Simulation summary

formula  theory  remark  result
a-Ge0.34Te0.4Se0.26  r²SCAN+rVV10  a learned potential made the glass; this method failed its lab check; its conductivities tend to be low  Allen-Feldman thermal conductivity (100 K) 0.125 W/(m K); Allen-Feldman thermal conductivity (150 K) 0.131 W/(m K); Allen-Feldman thermal conductivity (200 K) 0.133 W/(m K); Allen-Feldman thermal conductivity (250 K) 0.134 W/(m K); Allen-Feldman thermal conductivity (400 K) 0.136 W/(m K); Allen-Feldman thermal conductivity (500 K) 0.136 W/(m K)
a-Ge0.06As0.06Sb0.13Se0.75  r²SCAN+rVV10  a learned potential made the glass  harmonic heat capacity (500 K) 0.292 J/(g K); harmonic heat capacity (600 K) 0.294 J/(g K)